Computed values

Task: estimate the ωB97X-D3(BJ) result for gaseous AlBrI⁻ (singlet, anion of: bromoiodoaluminium).
Answer: zero-point energy correction 0.038 eV

Task: estimate the HISS result for interstitial H atom in the vicinity of the a-HfO2/a-Al2O3 interface (1.9 Å into the amorphous Al2O3 from interface 2, bonded to 1 O at charge +1, bonded to 2 Hf at charge -1, Fermi level at the VBM of amorphous HfO2, against H2 molecules) (remark: one site in one model; not checked against measurements).
Answer: formation energy of the +1 charge state -3.34 eV

Task: estimate the HSE06 result for N occupying the oxygen site in underdense a-InGaZnO4 (ρ = 5.24 g cm⁻³) (at an O site originally bonded to Ga at 1.86 Å, Ga at 1.88 Å, Zn at 2.04 Å, Fermi level at the conduction band minimum, against ½N2 and ½O2) (remark: a learned potential made the glass; not checked against measurements, and a related check on crystals missed; a single hole may be bound too weakly; one site in one model).
Answer: energy required to form the defect in charge state 0 4.34 eV

Task: estimate the RPBE//rev-vdW-DF2 result for surface decomposition of MoO2Br* to MoOBr* + O* on the Si termination of tetragonal-phase MoSi2(112) (remark: this method puts whole depositions too far uphill; the surface itself rearranges).
Answer: ΔE_r (each adsorbed species calculated separately) -0.02 eV

Task: estimate the RPBE ΔSCF on r2SCAN+rVV10 geometries result for a Si atom (bonded to 4 Mo of the surface) of reacted SiCl2 (split into Si (on Mo) and 2 × Cl (on Mo)) on adsorbate-free Mo(110) (coverage 0.89 per nm²) (remark: not checked against measurements; other products may be lower).
Answer: Si 2p3/2 binding energy shift relative to Si bonded to 2 Cl in gas-phase SiCl2, with the work function of the adsorbate-free surface added -6.41 eV

Q: What does RPBE//rev-vdW-DF2 give for bond scission in Mo(HBr)NBr* to give MoNBr* and HBr* on a β-Mo2N(001) slab terminated by Mo and N atoms (remark: this method puts whole depositions too far uphill)?
A: The ΔE_r (each adsorbed species calculated separately) is -0.24 eV.

Task: estimate the GGA-PBEsol result for the band of the N-H stretch of weakly hydrogen-bonded NH bonded to two Si (2 modes per cell) at the reacting site before the step Mo(CO)6 → Mo(CO)5* + CO on β-Si3N4(0001) with 6.0 NH2/nm² and 6.0 NH/nm² (1.5 nm² cell) (remark: not checked against measurements).
Answer: IR intensity per cell with the field normal to the surface 37 km/mol

Task: estimate the binary-encounter-Bethe (BEB) theory on Hartree-Fock orbitals with an ωB97M-V threshold result for gaseous GaCl(OiPr) (name: chloro(isopropoxo)gallium) (remark: not checked against measurements).
Answer: Maxwellian-averaged ionization rate coefficient at an electron temperature of 2 eV 3e-16 m³/s, Maxwellian-averaged ionization rate coefficient at an electron temperature of 3 eV 2.5e-15 m³/s, Maxwellian-averaged ionization rate coefficient at an electron temperature of 5 eV 1.7e-14 m³/s and Maxwellian-averaged ionization rate coefficient at an electron temperature of 10 eV 9.6e-14 m³/s

Task: estimate the HISS result for F_O in amorphous In-Ga-Zn-O (In:Ga:Zn = 2:1:2) (at an O site originally bonded to Zn at 2.03 Å, Zn at 2.08 Å, In at 2.11 Å, In at 2.25 Å, Fermi level at the conduction band minimum, against ½F2 and ½O2) (remark: a learned potential made the glass; not checked against measurements; one site in one model).
Answer: energy required to form the defect in charge state -1 -0.13 eV

Q: What does scalar-relativistic r2SCAN give for the zinc–tin neutral-atom pair in isolation (lowest electronic state found)?
A: The energy of the second-lowest electron configuration found relative to the lowest at r = 0.35 Å is 0.87 eV, the energy of the second-lowest electron configuration found relative to the lowest at r = 0.4 Å is 0.04 eV, the energy of the second-lowest electron configuration found relative to the lowest at r = 1 Å is 0.67 eV, the energy of the second-lowest electron configuration found relative to the lowest at r = 1.1 Å is 0.21 eV, the energy of the second-lowest electron configuration found relative to the lowest at r = 1.2 Å is 0.27 eV and the energy of the second-lowest electron configuration found relative to the lowest at r = 1.3 Å is 0.68 eV.

Task: estimate the transition-state theory on optB88-vdW//r2SCAN+rVV10 result for the reaction OH* + toluidine → C7H8N* + H2O (toluidine = p-toluidine) on amorphous SiO2 with 4.1 OH/nm² (1.45 nm² cell, gas at 10 Pa) (remark: r2SCAN+rVV10 missed its lab check on sticking probabilities; one patch of a glass that a learned potential made; the slab has a lower form).
Answer: Arrhenius activation energy at 250 °C, relative to the adsorbed state 1.68 eV, lg(k/s⁻¹) for the reaction starting from the adsorbed state, 250 °C -4.0, log10 of the reverse rate constant in s⁻¹ at 250 °C 2.1 and decadic logarithm of the reaction probability per incident molecule at 250 °C -10.3

Task: estimate the scalar-relativistic ωB97M-V result for the boron–tantalum neutral-atom pair in isolation (lowest electronic state found, spin-unrestricted) (remark: unlike r2SCAN's).
Answer: N↑ − N↓ at 0.25 Å separation 2, N↑ − N↓ at 0.3 Å separation 2, N↑ − N↓ at 0.35 Å separation 2, N↑ − N↓ at 0.7 Å separation 2, N↑ − N↓ at 0.8 Å separation 2 and N↑ − N↓ at 1.3 Å separation 0.00

Q: What does HSE06 give for the H interstitial at the SiO2/Si0.75Ge0.25(110) interface (Si0.75Ge0.25 strained to Si) (5.2 Å into the amorphous SiO2 from interface 2, bonded to 1 O at charge +1, bonded to 1 Si at charge -1) (remark: one site in one model; one charge is only metastable; this method missed its lab check; includes rebonding)?
A: The mass-weighted distortion ΔQ (+1/-1) is 10.6 amu^½ Å.

Task: estimate the r2SCAN+rVV10 result for wz-AlN:Mg,V with 4.17% Mg and 2.08% V as percentages of all cation sites (stress-free, one quasi-random Al45Mg2VN48 cell).
Answer: longitudinal wave velocity along the c axis at constant electric displacement 10.86 km s⁻¹

Q: What does r2SCAN on r2SCAN+rVV10 geometries give for a freestanding (112)-oriented tetragonal ZrO2 (P42/nmc) thin film with a thickness of 8 cation layers (indexed on a 3.6 × 3.6 × 5.2 Å cell, with 1 × (O replaced by 2 Cl) on each face per 37 Å² cell) (remark: not checked against measurements)?
A: The E_rel of the parent crystal (reference: bulk monoclinic P21/c) is 79.8 meV per cation.

Task: estimate the rev-vdW-DF2 result for the CHCHO* fragmentation step giving HCO* + CH* on an Ir(111) slab.
Answer: d(C–C) at the saddle point for the bond being cleaved 1.77 Å, absolute value of the transition-state imaginary frequency, frozen slab 496 1/cm, transition-state net Bader charge of the adsorbate -0.58 e and ZPE(TS) − ZPE(reactant state) -0.09 eV